ordered MoS<sub>1.5</sub>Se<sub>0.5</sub>, nanosheet, biaxially strained in plane by -2.4% | HSE06@PBE (remark: doubtful) | IP 6.00 eV
KAgBr<sub>2</sub> (P-3m1) | HSE06@PBE | computed bandgap energy 3.57 eV
CdSc2O4 (I-4) | DFT-r2SCAN (remark: doubtful) | m<sub>h</sub>* (harmonic average over directions) 3.832 m_0
RbK5Cl6 (C2/m), +2.25% biaxial strain in the (100) plane, other dimensions held | PBE+D3 | conduction-band effective mass 0.47 m_0
KMgBi (P4/nmm) | DFT (LDA) | formation enthalpy -0.57 eV per atom
SrPbZrTiO<sub>6</sub> (P4mm), [001] axis strained uniaxially by -3% | MACE-MPA-0 (machine-learned potential) | volume per atom 13.7 Å³ per atom
Pb2HfTiO6 (P4mm), +1.5% biaxial strain in the (001) plane | DFT (LDA) | out-of-plane strain normal to (001) -1.409 %
MgPb<sub>2</sub>S<sub>2</sub>Se (Imm2) | DFT-PBEsol | computed bandgap energy 0.59 eV
hcp Nb | DFT-r2SCAN | DOS near E<sub>F</sub> (about ±0.2 eV) 1.306 states/eV per atom | average Fermi velocity 5.001 10⁵ m/s
WMo3S3Te5 (Pm), at 3 GPa | vdW-DF | volume per atom 23.7 Å³ per atom
LuAuGe (P63mc) | DFT (LDA) | formation enthalpy -0.84 eV per atom
Mg2Cu3O5 (Imm2) | TPSS | DOS near E<sub>F</sub> (about ±0.2 eV) 0.776 states/eV per atom
Rb<sub>2</sub>FBr (P4/mbm) | PBE+D3(BJ) | conduction-band effective mass 0.42 m_0
HfTaSi (Pnma) | PET-OMat-S (machine-learned potential) | G<sub>Hill</sub> 87.76 GPa | modulus of elasticity (Hill average) 224.4 GPa | ν<sub>VRH</sub> 0.279 | isotropic aggregate V<sub>P</sub> 4.860 km/s | transverse sound velocity v<sub>t</sub> of the polycrystalline aggregate 2.693 km/s | Debye temperature Θ<sub>D</sub> from the average sound velocity 342.5 K
AuBiTeSe (R3m) | DFT-PBE (remark: doubtful: it includes the strain energy of another functional's geometry) | formation enthalpy -0.10 eV per atom
Zn2SeTe (P2), +2.4% biaxial strain in the (100) plane, other dimensions held | DFT-PBEsol | strain energy 11.25 meV/atom | average in-plane normal stress (+ tensile, − compressive) 3.145 GPa
Si<sub>2</sub>GeO<sub>6</sub> (C222) | optB88-vdW | computed lowest direct band-gap energy E<sub>dir</sub> 4.639 eV
ordered ZnS<sub>0.6</sub>Se<sub>0.2</sub>Te<sub>0.2</sub> (C222) | DFT-PBEsol | m<sub>h</sub>* (harmonic average over directions) 0.350 m_0 | energy relative to the Imm2 ordering -1.661 meV/atom
Na<sub>4</sub>B<sub>2</sub>O<sub>5</sub> (C2/c), biaxial ε<sub>∥</sub> = +2%, (100) plane | HSE06@PBE | computed lowest direct band-gap energy E<sub>dir</sub> 5.244 eV
ordered Hf<sub>0.25</sub>Zr<sub>0.75</sub>O<sub>2</sub> (I-42m) | SevenNet-l3i5+D3(BJ) (machine-learned potential) | min. optical phonon freq. at Γ (imag. as negative) 60.26 cm-1
Zn<sub>2</sub>In<sub>2</sub>S<sub>5</sub>, nanosheet, biaxially strained in plane by +3% | DFT-PBE (remark: doubtful) | electron work function 4.14 eV
Pb3F5Cl (Cmc21), at 4.5 GPa | rSCAN | volume per atom 16.6 Å³ per atom
ordered Sb<sub>2</sub>Se<sub>0.5</sub>Te<sub>2.5</sub> (Cm), under an applied pressure of 4 GPa | r2SCAN+D3(BJ) | a 14.83 angstrom | unit-cell parameter b 4.131 angstrom | c-axis lattice parameter 9.336 angstrom | mass per unit volume 7.014 g/cm3 | ⟨d<sub>NN</sub>⟩ 2.811 angstrom | min. Sb–1NN distance 2.638 angstrom
Al<sub>2</sub>InGa<sub>3</sub>N<sub>3</sub>P<sub>3</sub> (P31m) | MACE-MPA-0 (machine-learned potential) | min. optical phonon freq. at Γ (imag. as negative) 90.90 cm-1